Simulation summary

According to r2SCAN meta-GGA, SrErF5 (space group #15) has a nearest neighbours (Er–F) of 2.21 Å and a nearest neighbours (Sr–F) of 2.53 Å.
At the r²SCAN+rVV10 level, Yb2Cl3 (space group #12) shows a nearest neighbours (Yb–Cl) of 2.68 Å.
At the r²SCAN+rVV10 level, RbK2Cu2Cl6 (space group #12) shows a nearest neighbours (Cu–Cl) of 2.19 Å, a nearest neighbours (K–Cl) of 3.12 Å and a nearest neighbours (Rb–Cl) of 3.30 Å.
According to r2SCAN meta-GGA, FePd2Ag (space group #160) has a nearest neighbours (Fe–Pd) of 2.61 Å and a nearest neighbours (Ag–Ag) of 2.79 Å.
At the r²SCAN+U level, RbNiFeF6 (space group #149) shows a nearest neighbours (Fe–F) of 1.95 Å, a nearest neighbours (Ni–F) of 2.01 Å and a nearest neighbours (Rb–F) of 2.80 Å.
According to r2SCAN meta-GGA, ZnNbO3F (space group #12) has a nearest neighbours (Nb–O) of 1.77 Å, a nearest neighbours (Zn–O) of 1.93 Å and a nearest neighbours (Zn–F) of 2.08 Å.
At the r2SCAN meta-GGA level, Ca3Cu2 (space group #127) shows a nearest neighbours (Cu–Cu) of 2.44 Å and a nearest neighbours (Ca–Cu) of 3.10 Å.
At the r2SCAN meta-GGA level, Ti2Se3 (space group P21/m) shows a nearest neighbours (Ti–Se) of 2.50 Å.
According to r²SCAN+rVV10, La4AlSbN (space group #63) has a nearest neighbours (La–N) of 2.48 Å, a nearest neighbours (La–Sb) of 3.24 Å and a nearest neighbours (La–Al) of 3.27 Å.
At the r2SCAN meta-GGA level, Y6C3Te (space group #11) shows a nearest neighbours (Y–C) of 2.41 Å and a nearest neighbours (Y–Te) of 3.03 Å.
According to r2SCAN meta-GGA, LaPdGe (space group #187) has a nearest neighbours (Pd–Ge) of 2.58 Å and a nearest neighbours (La–Pd) of 3.25 Å.
According to r2SCAN meta-GGA, Ba2HfZrN4 (space group P4mm) has a nearest neighbours (Hf–N) of 1.98 Å, a nearest neighbours (Zr–N) of 1.99 Å and a nearest neighbours (Ba–N) of 2.73 Å.